compound; symmetry; system; method; remark; step dipole moment per period (positive if it lowers the work function) [D]
CoSi2; -; close-packed B-type step (triangular microfacet) on the (111) surface, fluorite structure, unreconstructed, terrace ending in a whole Si-Co-Si layer, one layer high, from the vicinal (331) surface with terraces 7.6 Å wide, lowest-energy edge termination in PBEsol at midway chemical potentials, whose least coordinated atom is Co with 6 neighbours, stoichiometric; PBEsol; such dipoles came out smaller than the few measured ones; 0.146
cubic Ir; Fm-3m; A-type step on the (111) surface, unreconstructed, one layer high, from the vicinal (112) surface with terraces 6.3 Å wide; RPBE on rescaled PBEsol geometries; such dipoles came out smaller than the few measured ones; 0.114
cubic Cu; Fm-3m; close-packed B-type step (triangular microfacet) on the (111) surface, unreconstructed, one layer high, from the vicinal (775) surface with terraces 13.8 Å wide; RPBE on rescaled PBEsol geometries; such dipoles came out smaller than the few measured ones; 0.127
cubic TiN; Fm-3m; [010]-oriented step edge on the (100) face, unreconstructed, one layer high, from the vicinal (301) surface with terraces 6.3 Å wide; LDA on rescaled PBEsol geometries; "rough, as it depends on the slab's thickness; such dipoles came out smaller than the few measured ones"; -0.010
NiSi2; -; close-packed B-type step (triangular microfacet) on the (111) surface, fluorite structure, unreconstructed, terrace ending in a whole Si-Ni-Si layer, one layer high, from the vicinal (110) surface with terraces 4.4 Å wide, second lowest-energy edge termination in PBEsol at midway chemical potentials, whose least coordinated atom is Ni with 4 neighbours, with 1 fewer Si atom per period than the crystal and its terraces would have; RPBE on rescaled PBEsol geometries; "rough, as it depends on the slab's thickness; such dipoles came out smaller than the few measured ones"; 0.018
cubic NiAl; Pm-3m; [001]-oriented step edge on the (110) face, unreconstructed, one layer high, from the vicinal (430) surface with terraces 14.2 Å wide, second lowest-energy edge termination in PBEsol at midway chemical potentials, whose least coordinated atom is Ni with 8 neighbours, with 0.5 fewer Al atoms per period than the crystal and its terraces would have; r2SCAN+rVV10 on rescaled PBEsol geometries; such dipoles came out smaller than the few measured ones; 0.148
Ru; P63/mmc; step along [-12-10] on the (10-10) surface, unreconstructed, terrace ending in a close pair of planes, one layer high, from the vicinal (30-31) surface with terraces 12.7 Å wide, second lowest-energy edge termination in PBEsol, whose least coordinated atom is Ru with 6 neighbours; PBEsol; such dipoles came out smaller than the few measured ones; 0.294
cubic RuAl; Pm-3m; step running parallel to [010] on Al-terminated (100) terraces, unreconstructed, one layer high, from the vicinal (301) surface with terraces 8.9 Å wide, lowest-energy edge termination in PBEsol at midway chemical potentials, whose least coordinated atom is Al with 6 neighbours, with 0.5 more Al atoms per period than the crystal and its terraces would have; RPBE on rescaled PBEsol geometries; such dipoles came out smaller than the few measured ones; -0.454